Calculated properties

r2SCAN meta-GGA predicts that Ba2Au7Zn in No. 115 has a mean atomic volume of 24.2 Å³/atom.
r2SCAN+rVV10 gives K2PaCl4F2 in C2/m a mean atomic volume of 24.9 Å³/atom.